Pd2AgGa (P4/mmm) | DFT (LDA) | formation energy from the elements: -0.47 eV per atom
TiTaGe (Pmmn) | hybrid DFT (HSE06) | average DOS within approximately ±0.2 eV of the Fermi level: 0.464 states/eV per atom
HfSn2S6 (R-3) | mTASK | electron effective mass: 0.52 m₀
Ca₂TaNO₃ (Cmcm, #63) | DFT (r2SCAN) | cell volume per atom: 13.6 Å3/atom
RbKNaAs (P63mc) | BLYP | cell volume per atom: 37.7 Å3/atom
In₂AlN₂As (P3m1, #156), same cell size and shape as In₂AlN₂P | DFT (r2SCAN) | lowest Γ-point phonon frequency excluding acoustic modes (imaginary reported as negative): 16.41 cm-1
Ba₃P₂O₂Se₆ (P3̄m1, #164), biaxial ε∥ = +1.5%, (0001) plane | DFT (r2SCAN) | strain component in the direction normal to (0001): -0.713 %
Mg₂HgSSe₂ (P3m1, #156) | r2SCAN+SOC | cell volume per atom: 26.0 Å3/atom
Sn₂PbSi (R3m, #160), same cell size and shape as Sn₂GeSi | DFT-PBEsol (remark: without LO-TO splitting) | highest optical phonon frequency at Γ: 358 cm-1
AuSbO4 (I-4) | hybrid DFT (HSE06) (remark: doubtful) | hole effective mass (harmonic mean over directions): 2.392 m₀
Ca₂Ga₂In (Immm, #71) | DFT-PBEsol | lowest Γ-point phonon frequency excluding acoustic modes (imaginary reported as negative): 52.15 cm-1 | dimensionless electron–phonon coupling λel-ph: 0.652 | electron mean free path (EMFP) at 300 K: 4.849 nm
MgCdHgSe₃ (Cm, #8) | PET-OMAD-S (machine-learned potential) | shear modulus (VRH average): 13.56 GPa | Hill-averaged Young's modulus: 37.22 GPa | Poisson's ratio (Voigt–Reuss–Hill average): 0.372 | polycrystalline longitudinal sound velocity: 3.403 km s⁻¹ | aggregate shear-wave velocity VS: 1.536 km s⁻¹ | Debye temperature derived from elastic moduli: 170.6 K
LaTi₂Zn (P4mm, #99) | DFT-PBEsol | mean ρ0 × λ over crystal directions: 9.497 10⁻¹⁶ Ω m² | in-plane ρλ product: 8.103 10⁻¹⁶ Ω m² | ρλ along the c-axis: 14.48 10⁻¹⁶ Ω m² | Poisson's ratio (Voigt–Reuss–Hill average): 0.287 | polycrystalline longitudinal sound velocity: 4.491 km s⁻¹ | aggregate shear-wave velocity VS: 2.456 km s⁻¹
Rb₂MgCdF₆ (Fm3̄m, #225) | vdW-DF-C09 | bulk modulus B0: 65 GPa
Zr₃S₂Se₄ (R3, #146), under uniaxial strain of +1% in the [0001] direction | rVV10 | energy difference ΔE with respect to the unstrained lattice: 0.306 meV/atom | uniaxial stress (tension positive): 0.387 GPa
AgPdH₃ (P6₃/mmc, #194) | MACE-MPA-0 (machine-learned potential) (remark: without LO-TO splitting) | highest optical phonon frequency at Γ: 1380 cm-1